Computed values

## Ag2LaYSe4 (P2/m)
r²SCAN results
E_form: -1.4 eV per atom

## Li4CuSi (P4/mmm), keeping the Au4CuSi lattice
r²SCAN results
D(E) averaged from about 0.2 eV below to about 0.2 eV above EF: 0.362 states/eV per atom
isotropically averaged Drude plasma energy: 3.578 eV
Drude plasma frequency for light polarized in the basal plane: 4.036 eV
free-carrier plasma energy in the c direction: 2.412 eV
direction-averaged ρλ: 20.05 10⁻¹⁶ Ω m²
basal-plane ρλ: 16.35 10⁻¹⁶ Ω m²

## Eu2HfZrP4 (P2/m)
GGA-PBEsol results
remark: not the ground state
D(E) averaged from about 0.2 eV below to about 0.2 eV above EF: 1.288 states/eV per atom
spin polarization P close to the Fermi level: 85.38 %
VRH shear modulus G: 64.29 GPa
E_Hill: 157.6 GPa
maximum site-projected spin moment: 6.556 μB
Poisson's ratio (Hill): 0.226

## NiYScSiO6 (R3)
GGA-PBEsol results
E_form: -2.7 eV per atom

## BSi2P (I-42d), at 8 GPa
DD-r2SCANH results
calculated lowest direct band-gap energy E_dir: 0.883 eV

## La6Al2O (Fm-3m), +0.75% uniaxial strain along [110]
HSE results
mean atomic volume: 29 Å³ per atom

## HRhS2 (Pmn21)
r2SCAN+D3(BJ) results
hole conductivity effective mass (directional harmonic mean): 0.885 m_e

## BaMgCu2 (R-3m)
GGA-PBEsol results
elastic stiffness c13: 18.57 GPa
elastic stiffness c33: 57.08 GPa
elastic stiffness c44: 11.95 GPa
isotropically averaged Drude plasma energy: 4.723 eV
Drude plasma frequency for light polarized in the basal plane: 5.289 eV
free-carrier plasma energy in the c direction: 3.312 eV